Computed values

crystal & space group & case & theory & remark & result \\
\hline
Mo4TaTi & Cmmm & - & DFT-PBEsol & without LO-TO splitting & highest Γ-point phonon frequency 269 cm⁻¹ \\
Au5Ca4Si3 & Cm & - & optB88-vdW & doubtful: the average over energy may be far from the value at the Fermi level itself, and can even change the other way & N(E) within ~0.4 eV of E_F 0.340 states/eV per atom \\
ZnScLa2 & P4mm & neutral point defect H_i, 32-atom simulation cell, with respect to the elemental phases & DFT-HSE06 & doubtful: it includes the strain energy of another functional's geometry & formation enthalpy -0.9 eV \\
Mo2MgSi2 & P4/mbm & - & rev-vdW-DF2 & doubtful: it includes the strain energy of another functional's geometry & formation energy -0.1 eV per atom \\
Co4Zr3Si4 & Immm & - & DFT-PBEsol & - & N(E) within ~0.4 eV of E_F 0.699 states/eV per atom \\
BiCa2SbO6 & R3 & point defect Hf_Bi, 1 out of 4 & DFT-PBEsol & - & energy of substitution -5.0 eV \\
RhIr3(111) surface & Pm-3m & thickness t = 8.8 Å & DFT-r2SCAN & - & surface energy γ 2.5 J/m² \\
Al3B2As5 & I-4m2 & (100) surface, 3.7 Å film & DFT-r2SCAN & - & computed energy band gap 1.6 eV \\
Ga2B3P5 & Imm2 & neutral point defect V_P (next to 3 B), 30-atom simulation cell, with respect to the elemental phases & vdW-DF3-opt2 & doubtful: it includes the strain energy of another functional's geometry & formation enthalpy 2.7 eV \\
Ga2CrSb2(010) surface & Ibam & thickness t = 5.8 Å & DFT-r2SCAN & doubtful & spin polarization around the Fermi energy -57.19 % \\
HfW3N2 & P4mm & - & HSE12 & - & elastic modulus C33 564.7 GPa; elastic modulus C44 153.3 GPa; Poisson's ratio ν_H in the Hill approximation 0.269 \\
hexagonal Sr2Zn2Sb2O & P63/mmc, hexagonal & zinc-site boron, 1 of 12 replaced & DFT-r2SCAN & doubtful & net spin magnetic moment per cell 0.306 μB; maximum atom-resolved spin moment 0.009 μB \\